| Formula | System | Functional | Remark | per-cell infrared absorption intensity for light polarized normal to the surface [km/mol] |
|---|---|---|---|---|
| hydroxylated α-cristobalite SiO2(101) (single silanols, 4.9 OH/nm²) | band of the antisymmetric Hf-Cl stretch of Cl bonded to Hf (one mode per cell) at the reacting site before the step O-HfCl3* + iPrOH → O-HfCl2(OiPr)* + HCl (earlier: HfCl4 binds at O-H and loses Cl as HCl), supercell cross-section 1.6 nm² | rev-vdW-DF2 | not checked against measurements; less sure, as it couples to atoms that were held | 3.1 |